DFT results

| compound | symmetry | system | theory | remark | result |
|---|---|---|---|---|---|
| MoSTe | #187 | bromine-for-tellurium substitution, 1 in 8 | rVV10 | doubtful | total magnetization of the cell 0.443 μ_B; largest single-site spin moment (m$_{max}$) 0.086 μ_B |
| VAg$_{3}$Se$_{4}$ | #215 | neutral silver self-interstitial, 32-atom cell | PBEsol | - | total magnetization of the cell 1 μ_B; largest single-site spin moment (m$_{max}$) 0.309 μ_B |
| AuKI$_{4}$O$_{12}$ | #1 | tin-for-iodine substitution (site 3 of 4), 12.5% Sn | PBEsol | - | total magnetization of the cell 1 μ_B; largest single-site spin moment (m$_{max}$) 0.190 μ_B |
| 3R-CuLaO$_{2}$ | - | iron-for-copper substitution, 1 in 8 | HSE12 | - | total magnetization of the cell 3 μ_B; largest single-site spin moment (m$_{max}$) 3.080 μ_B |
| FeTl$_{3}$Cl$_{5}$ | #69 | cadmium-for-thallium substitution (9-fold site), 1 in 12 | HLE17 | - | total magnetization of the cell 15 μ_B; largest single-site spin moment (m$_{max}$) 3.367 μ_B |
| Ni3V2O8 | Cmce | Ti substituting for V, 1 in 4 | PBEsol | - | total magnetization of the cell 11 μ_B; largest single-site spin moment (m$_{max}$) 1.460 μ_B |
| CoIrSc$_{2}$ | #123 | neutral scandium vacancy defect, 32-atom cell | r2SCAN | doubtful | total magnetization of the cell 2.894 μ_B |
| InHg$_{2}$AgTe$_{4}$ | #121 | bismuth-for-tellurium substitution, 1 in 16 | r2SCAN | doubtful: the moment doesn't fit the electron count, so bands are partly filled on this k-mesh | total magnetization of the cell 0.711 μ_B; largest single-site spin moment (m$_{max}$) 0.138 μ_B |
| AgC$_{4}$NH$_{3}$I | #2 | aluminum-for-carbon substitution (site 3 of 4), 1 in 16 | LDA | - | total magnetization of the cell 1 μ_B; largest single-site spin moment (m$_{max}$) 0.204 μ_B |
| alpha-quartz GeO2 | P3121 | Ir substituting for Ge, 1 in 9 | LDA | - | total magnetization of the cell 1 μ_B; largest single-site spin moment (m$_{max}$) 0.589 μ_B |
| SnZr$_{2}$HfSe$_{8}$ | #164 | vanadium-for-hafnium substitution, 1 in 4 | rVV10 | doubtful: the moment doesn't fit the electron count, so bands are partly filled on this k-mesh | total magnetization of the cell 1.16 μ_B; largest single-site spin moment (m$_{max}$) 1.374 μ_B |
| SnZrSr$_{2}$O$_{6}$ | #12 | neutral strontium vacancy defect, 30-atom cell | PBEsol | - | total magnetization of the cell 1.978 μ_B; largest single-site spin moment (m$_{max}$) 0.173 μ_B |